First-principles data

HISS run on Li₂UBr₆ (No. 163), sheet, 1 layer thick (remark: not the ground state) finished: total magnetic moment per atom = 0.22 μ_B/atom
PBEsol+SOC run on B2 DyCd(110) slab, slab thickness = 5.3 Å finished: total magnetic moment per atom = 2.30 μ_B/atom
DFT-PBEsol run on FeRuCoNi (No. 69) finished: total magnetic moment per atom = 0.81 μ_B/atom
DFT-PBEsol run on Mn2CoPd3Ni9 (Cm) finished: total magnetic moment per atom = 0.93 μ_B/atom
DFT-PBEsol run on Co₄InO₈(001) slab (No. 216), slab thickness = 8.1 Å finished: total magnetic moment per atom = 0.08 μ_B/atom
hybrid DFT (HSE06) run on NiBi₂F₈ (No. 12) (remark: not the ground state) finished: total magnetic moment per atom = 0.18 μ_B/atom
WC run on Pt₂PdNi₃(11-20) slab (No. 156), slab thickness = 8.0 Å finished: total magnetic moment per atom = 0.56 μ_B/atom
SCAN+rVV10 run on Ta4Cr, (100) film, about 7 Å thick ({210} on the underlying cubic axes), with V for the outermost Ta (remark: doubtful) finished: total magnetic moment per atom = 0.63 μ_B/atom
hybrid DFT (HSE06) run on BaTaRhO₆(11-20) slab (No. 149), slab thickness = 7.9 Å finished: total magnetic moment per atom = 0.07 μ_B/atom
r2SCAN+D3(BJ) run on Mo₂VSe₅Te (No. 8) finished: total magnetic moment per atom = 0.10 μ_B/atom
DFT (r2SCAN) run on MnSnSe₄ (No. 10), sheet, layer count 3 finished: total magnetic moment per atom = 0.50 μ_B/atom
mBEEF run on ScMnSi (No. 129) finished: total magnetic moment per atom = 0.78 μ_B/atom
DFT (r2SCAN) run on Ta₂NbCo₉(0001) slab (No. 166), slab thickness = 18.5 Å finished: total magnetic moment per atom = 0.51 μ_B/atom
TASK run on CoCu (No. 166) finished: total magnetic moment per atom = 0.91 μ_B/atom
DFT-PBEsol run on CoAuAgSn₂(11-20) slab (No. 156), slab thickness = 4.3 Å finished: total magnetic moment per atom = 0.03 μ_B/atom
DFT-PBEsol run on Fe5Ge (P-3m1), (11-20) surface, 8.0 Å film finished: total magnetic moment per atom = 1.85 μ_B/atom